Within LDA, cubic Y₄CaCdSe₈ in F4̄3m, #216 (remark: doubtful: it includes the strain energy of another functional's geometry) is found to have a mixing energy relative to Y₂CaSe₄ and Y₂CdSe₄ in the Fd3̄m structure of 2.914 meV per atom.